DFT results

## hexagonal SiC (space group P6₃mc, #186), sulfur occupying the carbon site at a triple Shockley fault with (5,3) stacking on the (0001) plane, 4H, Zhdanov symbol read toward the Si-face, q = 0, referenced to its hexagonal site in bulk
HSE06 on r2SCAN geometries (VASP) results
remark: not checked against measurements; the charge may not stay on the guest; a lower structure may be missing
site energy ΔE in a cubic stacking environment, 0.9 Å from the centre of the planar defect towards the cation-terminated face: -0.349 eV
segregation energy E_seg (negative if favorable) in locally cubic stacking, 1.6 Å from the fault center on the anion-face side: -0.691 eV
segregation energy E_seg (negative if favorable) in locally cubic stacking, 4.1 Å from the fault center on the anion-face side: -0.789 eV

## Si (space group Fd-3m), interstitial Ar at the coherent twin boundary on (111), charge 0, relative to its lowest site in the bulk
r2SCAN (VASP) results
remark: not checked against measurements
E_seg (0.0 Å from the fault midplane, coordinated by 6 Si): -1.736 eV
E_seg (2.8 Å from the fault midplane, coordinated by 4 Si): 0.020 eV
E_seg (9.4 Å from the fault midplane, coordinated by 2 Si): 0.032 eV

## cubic Ge (space group Fd3̄m, #227), K in an interstitial site at the coherent twin boundary with (111) twin plane, +1 charge state, referenced to its preferred site in the bulk
HSE06 on r2SCAN geometries (VASP) results
remark: not checked against measurements
E_seg (0.0 Å from the fault midplane, coordinated by 6 Ge): -1.264 eV

## cubic GaAs (space group F4̄3m, #216), Ge_Ga at the (111) intrinsic stacking fault, charge q = +1, vs. the same site in the bulk on the polar fault's lower-energy side
r2SCAN (VASP) results
remark: not checked against measurements; uncertain by about 0.005 eV from the potential step across the fault
segregation energy in a hexagonally stacked layer 0.4 Å from the fault centre towards the cation face: -0.006 eV
site energy E_site in hexagonal (ABA) stacking at a distance of 2.9 Å from the central plane of the fault in the anion-face direction: 0.002 eV
site energy ΔE in a cubic stacking environment, 3.7 Å from the centre of the planar defect towards the cation-terminated face: -0.006 eV
site energy ΔE in a cubic stacking environment, 10.2 Å from the centre of the planar defect towards the cation-terminated face: 0.000 eV

## GaP (space group F-43m), Mg on Ga's site at the coherent twin boundary on (111), a rotation twin, charge -1, relative to its site in the bulk on the polar fault's lower-energy side
r2SCAN (VASP) results
remark: not checked against measurements; uncertain by about 0.005 eV from the potential step across the fault
site energy E_site in hexagonal (ABA) stacking at a distance of 1.2 Å from the central plane of the fault in the anion-face direction: -0.023 eV
site energy ΔE in a cubic stacking environment, 2.0 Å from the centre of the planar defect towards the cation-terminated face: -0.019 eV
segregation energy E_seg (negative if favorable) in locally cubic stacking, 4.3 Å from the fault center on the anion-face side: 0.003 eV
site energy ΔE in a cubic stacking environment, 5.1 Å from the centre of the planar defect towards the cation-terminated face: 0.003 eV
segregation energy E_seg (negative if favorable) in locally cubic stacking, 7.5 Å from the fault center on the anion-face side: 0.003 eV

## cubic Ru (space group Fm3̄m, #225), Os_Ru at the (111) intrinsic stacking fault, bulk site taken as the zero of energy
PBEsol on rescaled r2SCAN geometries (VASP) results
remark: not checked against measurements
site energy at 1.1 Å from the fault center (hexagonal stacking): 0.001 eV
site energy at 3.2 Å from the fault center (cubic stacking): 0.013 eV

## cubic InSb (space group F4̄3m, #216), Na interstitial at the (111) intrinsic stacking fault, +1 charge state, referenced to its preferred bulk site on the energetically favored side of the polar fault
HSE06 on r2SCAN geometries (VASP) results
remark: not checked against measurements; uncertain by about 0.005 eV from the potential step across the fault
site energy E_site for a position adjacent to 3 Sb and 3 In, offset 1.8 Å from the middle of the fault toward the cation-polar face: -0.215 eV

## GaSb (space group F-43m), Sn on Sb's site at the antiphase boundary on (110), charge -1, relative to its site in the bulk
PBEsol on rescaled r2SCAN geometries (VASP) results
remark: not checked against measurements
site energy at 1.2 Å from the fault center with 3 Ga and 1 Sb neighbors: -0.192 eV
E_seg (3.2 Å from the fault midplane, coordinated by 4 Ga): 0.019 eV

## cubic InAs (space group F4̄3m, #216), As_In at the (111) intrinsic stacking fault, q = 0, with respect to the same defect in the bulk
HSE06 on r2SCAN geometries (VASP) results
remark: not checked against measurements
segregation energy in a hexagonally stacked layer 0.4 Å from the fault centre towards the cation face: -0.051 eV
site energy E_site in hexagonal (ABA) stacking at a distance of 3.1 Å from the central plane of the fault in the anion-face direction: -0.009 eV

## cubic C (space group Fd3̄m, #227), Ti_C at the (111) intrinsic stacking fault, q = 0, with respect to the same defect in the bulk
r2SCAN (VASP) results
remark: not checked against measurements
site energy at 0.3 Å from the fault center (hexagonal stacking): -0.689 eV
site energy at 1.8 Å from the fault center (hexagonal stacking): -0.091 eV
site energy at 2.3 Å from the fault center (cubic stacking): -0.513 eV
site energy at 3.9 Å from the fault center (cubic stacking): 0.160 eV
site energy at 10.1 Å from the fault center (cubic stacking): 0.000 eV

## cubic BAs (space group F4̄3m, #216), Mg replacing B at the coherent twin interface with (111) twin plane, rotational twin, q = -1, referenced to the corresponding bulk site on the polar fault's low-energy side
HSE06 on r2SCAN geometries (VASP) results
remark: not checked against measurements; uncertain by about 0.005 eV from the potential step across the fault
site energy E_site in hexagonal (ABA) stacking at a distance of 1.1 Å from the central plane of the fault in the anion-face direction: -0.080 eV
site energy ΔE in a cubic stacking environment, 1.7 Å from the centre of the planar defect towards the cation-terminated face: -0.136 eV

## cubic InP (space group F4̄3m, #216), As_In at the (111) intrinsic stacking fault, q = 0, with respect to the same defect in the bulk
r2SCAN (VASP) results
remark: not checked against measurements
segregation energy in a hexagonally stacked layer 0.4 Å from the fault centre towards the cation face: -0.070 eV
site energy E_site in hexagonal (ABA) stacking at a distance of 3.0 Å from the central plane of the fault in the anion-face direction: -0.014 eV
site energy ΔE in a cubic stacking environment, 3.9 Å from the centre of the planar defect towards the cation-terminated face: -0.048 eV
site energy ΔE in a cubic stacking environment, 10.7 Å from the centre of the planar defect towards the cation-terminated face: -0.002 eV

## cubic AlP (space group F4̄3m, #216), C_Al at the (111) intrinsic stacking fault, charge q = +1, vs. the same site in the bulk on the polar fault's lower-energy side
HSE06 on r2SCAN geometries (VASP) results
remark: not checked against measurements; uncertain by about 0.005 eV from the potential step across the fault
segregation energy in a hexagonally stacked layer 0.4 Å from the fault centre towards the cation face: 0.041 eV
site energy E_site in hexagonal (ABA) stacking at a distance of 2.8 Å from the central plane of the fault in the anion-face direction: 0.118 eV
site energy ΔE in a cubic stacking environment, 3.6 Å from the centre of the planar defect towards the cation-terminated face: -0.025 eV

## cubic Ag (space group Fm3̄m, #225), Al_Ag at the (111) intrinsic stacking fault, bulk site taken as the zero of energy
r2SCAN (VASP) results
remark: not checked against measurements
site energy at 1.2 Å from the fault center (hexagonal stacking): -0.016 eV
site energy at 3.6 Å from the fault center (cubic stacking): 0.002 eV
site energy at 5.9 Å from the fault center (cubic stacking): 0.003 eV
site energy at 10.7 Å from the fault center (cubic stacking): 0.000 eV

## AlN (space group F-43m), Si on Al's site at the intrinsic stacking fault on (111), charge +1, relative to its site in the bulk on the polar fault's lower-energy side
PBEsol on rescaled r2SCAN geometries (VASP) results
remark: not checked against measurements; uncertain by about 0.02 eV from the potential step across the fault
segregation energy in a hexagonally stacked layer 0.3 Å from the fault centre towards the cation face: 0.261 eV
site energy E_site in hexagonal (ABA) stacking at a distance of 2.2 Å from the central plane of the fault in the anion-face direction: 0.449 eV
site energy ΔE in a cubic stacking environment, 2.8 Å from the centre of the planar defect towards the cation-terminated face: 0.061 eV

## BP (space group F-43m), S on P's site at the coherent twin boundary on (111), a rotation twin, charge +1, relative to its site in the bulk on the polar fault's lower-energy side
HSE06 on r2SCAN geometries (VASP) results
remark: not checked against measurements; uncertain by about 0.005 eV from the potential step across the fault
segregation energy in a hexagonally stacked layer 1.0 Å from the fault centre towards the cation face: 0.056 eV
segregation energy E_seg (negative if favorable) in locally cubic stacking, 1.6 Å from the fault center on the anion-face side: 0.019 eV
segregation energy E_seg (negative if favorable) in locally cubic stacking, 4.3 Å from the fault center on the anion-face side: -0.003 eV

## cubic Cu (space group Fm3̄m, #225), Al impurity on the (100) surface, surface: vicinal (9 1̄ 1) (no reconstruction), step-edge direction: [011], terrace width: 11.4 Å, coverage: 1 Al per 7.6 Å of step, reference: Al substituted for top-layer Cu at mid-terrace
PBEsol results
remark: not checked against measurements
substitutional site energy at a step-edge Cu position: 0.04 eV
substitutional site energy at a surface-layer Cu position at the step bottom: -0.04 eV
energy of the adatom site at the step, with the extra Cu atom at its bulk chemical potential: 0.39 eV
site energy as a terrace adatom (extra Cu atom referenced to the bulk): 0.92 eV

## cubic Al₃Sc (space group Pm3̄m, #221), Nb substituting for Al at the (111) antiphase boundary, with a 1/2[11̄0] translation across the fault, measured from the value at its bulk site
r2SCAN (VASP) results
remark: not checked against measurements
site energy at 1.1 Å from the fault center with 8 Al and 4 Sc neighbors: -0.164 eV
site energy at 1.1 Å from the fault center with 9 Al and 3 Sc neighbors: -1.470 eV
site energy at 3.5 Å from the fault center with 4 Sc and 8 Al neighbors: 0.122 eV
site energy at 10.6 Å from the fault center with 4 Sc and 8 Al neighbors: 0.012 eV

## Al (space group Fm-3m), Ga on Al's site at the intrinsic stacking fault on (111), relative to its site in the bulk
RPBE on rescaled r2SCAN geometries (VASP) results
remark: not checked against measurements
site energy at 1.2 Å from the fault center (hexagonal stacking): -0.033 eV
site energy at 3.5 Å from the fault center (cubic stacking): -0.002 eV

## Au (space group Fm-3m), In on Au's site at the intrinsic stacking fault on (111), relative to its site in the bulk
PBEsol on rescaled r2SCAN geometries (VASP) results
remark: not checked against measurements
site energy at 1.2 Å from the fault center (hexagonal stacking): -0.094 eV
site energy at 3.6 Å from the fault center (cubic stacking): -0.049 eV